First-principles data

We ran r2SCAN+rVV10 on an As atom (bonded to 3 H, and to W of the surface) of intact adsorbed AsH3 on clean W(110) surface (at a coverage of 0.88/nm²) (remark: at best metastable, as a reacted form is lower) and found that its bond length As-H is 1.51 Å, its bond length As-W (to the surface) is 2.59 Å and its height above the adsorbate-free surface's top heavy atom is 2.7 Å.